compound	space group	theory	Rh–F nearest-neighbor distance [Å]	Ag–F nearest-neighbor distance [Å]
AgRhF$_{6}$	P-1	DFT (r2SCAN)	1.88	2.15